DFT results

Crystal	System	Method	Remark	IR intensity per cell summed over both in-plane directions [km/mol]
otherwise H-covered Si(110)	band of the Si-H stretch of SiH bonded to Ge and two Si (one mode per cell) at the reacting site after the step Cl* + H* → HCl(g) (at two bonded surface atoms (Si-Cl and Ge-H)), 1.3 nm² cell	PBEsol	not checked against measurements; the product may have lower forms; rough, from few k-points	78
a-SiO<sub>2</sub> surface at a coverage of 4.1 OH/nm²	band of the bend of OH bonded to Si (the highest in wavenumber of 4 such; one mode per cell) at the reacting site before the step O-H* + SiMe3(NMe2) → O-SiMe2(NMe2)* + CH4, 1.5 nm² cell	PBEsol	not checked against measurements; one small patch, and a learned potential made the glass; rough, from few k-points	200